| formula | space group | case | method | remark | energy of formation [eV] |
|---|---|---|---|---|---|
| Mg5Zn3O8 | Pm | neutral O monovacancy (site 2 of 8), 32-atom host supercell, chemical potentials taken from the elemental phases | HSE06 | doubtful: it includes the strain energy of another functional's geometry | 5.53 |
| HfAuAg | I4mm | neutral H interstitial defect, 27-atom host supercell, chemical potentials taken from the elemental phases | PBEsol | - | -0.01 |
| MgFeRh4Al2 | P4/mmm | neutral Fe monovacancy, 32-atom host supercell, chemical potentials taken from the elemental phases | PBEsol | - | 2.01 |
| Ba2SrCa | P4mm | neutral antisite Ba on the Ca sublattice, 32-atom host supercell, chemical potentials taken from the elemental phases | HSE06 | doubtful: it includes the strain energy of another functional's geometry | 0.15 |
| Ba2Sn2Sb3 | P-1 | neutral antisite Sn on the Sb sublattice (site 2 of 3), 28-atom host supercell, chemical potentials taken from the elemental phases | rMS-RPBEl | doubtful: it includes the strain energy of another functional's geometry | 0.16 |
| Ti3S5Te | P3m1 | neutral O interstitial, 36-atom cell, from the pure elements | r2SCAN | doubtful: it includes the strain energy of another functional's geometry | -0.60 |
| Sr2ZrAlO6 | Fm-3m | neutral Sr monovacancy, 30-atom host supercell, chemical potentials taken from the elemental phases | HSE06 | doubtful: it includes the strain energy of another functional's geometry | 10.62 |
| M-carbon (C) | - | neutral lattice vacancy (site 3 of 4), 32-atom host supercell, chemical potentials taken from the elemental phases | MACE-MPA-0 (machine-learned potential) | - | 3.36 |
| Sn4As3S | Cmmm | neutral antisite S on the Sn sublattice (next to 5 As and 1 S), 32-atom host supercell, chemical potentials taken from the elemental phases | AM05 | doubtful: it includes the strain energy of another functional's geometry | 0.91 |
| Ca2Pd4CuAs3 | P-4m2 | neutral antisite Ca on the Pd sublattice (site 2 of 3), 30-atom host supercell, chemical potentials taken from the elemental phases | r²SCAN+SOC | doubtful: it includes the strain energy of another functional's geometry | -0.65 |
| ScAsO3 | R3m | neutral Ne interstitial, 35-atom cell, from the pure elements | PBEsol | - | 0.86 |
| In7AsSb6 | R3m | neutral Sb monovacancy (site 5 of 6), 42-atom host supercell, chemical potentials taken from the elemental phases | r²SCAN+D3(BJ) | doubtful: it includes the strain energy of another functional's geometry | 2.79 |
| Ca2RhPt3Si4 | P-4m2 | neutral antisite Ca on the Pt sublattice (4-fold site), 40-atom host supercell, chemical potentials taken from the elemental phases | HSE06 | doubtful: it includes the strain energy of another functional's geometry | 3.97 |
| Zr2AlC | R-3m | neutral Al vacancy, 28-atom cell, from the pure elements | HSE06 | doubtful: it includes the strain energy of another functional's geometry | 2.21 |
| Pt3NiCuAl7 | Amm2 | neutral Ni-on-Pt antisite (next to 7 Al and 1 Ni), 24-atom cell, from the pure elements | r2SCAN | - | 1.55 |
| Ca2Pd3AuSi4 | P-4m2 | neutral Ca vacancy, 40-atom cell, from the pure elements | r2SCAN | - | 3.72 |
| Sc4C2SbTe | P-6m2 | neutral Te vacancy, 32-atom cell, from the pure elements | MS2 | doubtful: it includes the strain energy of another functional's geometry | 2.36 |
| Cd7STe6 | R3m | neutral Te monovacancy (site 6 of 6), 42-atom host supercell, chemical potentials taken from the elemental phases | SevenNet-l3i5+D3(BJ) (machine-learned potential) | - | 2.25 |
| KMgCuS2 | P2/c | neutral Cu monovacancy, 40-atom host supercell, chemical potentials taken from the elemental phases | r2SCAN | - | 1.47 |
| ZrN | I4/mmm | neutral B interstitial defect, 32-atom supercell at +1.6% equibiaxial strain parallel to (001), Zr-rich growth conditions | r2SCAN | - | 3.28 |
| Pd6AgBi | P4/mmm | neutral N interstitial defect, 32-atom host supercell, chemical potentials taken from the elemental phases | PET-OMat-S (machine-learned potential) | - | 2.16 |
| CdHg4Zn3Te8 | Cmm2 | neutral native Hg interstitial, 32-atom host supercell, chemical potentials taken from the elemental phases | PBEsol | doubtful | 1.20 |
| CdHg3S2Te2 | Amm2 | neutral Hg monovacancy (site 2 of 2), 32-atom host supercell, chemical potentials taken from the elemental phases | HSE06 | doubtful: it includes the strain energy of another functional's geometry | 1.96 |
| Zr5CuSb3 | P63/mcm | neutral Cu monovacancy, 36-atom host supercell, chemical potentials taken from the elemental phases | SevenNet-0 (machine-learned potential) | - | 0.35 |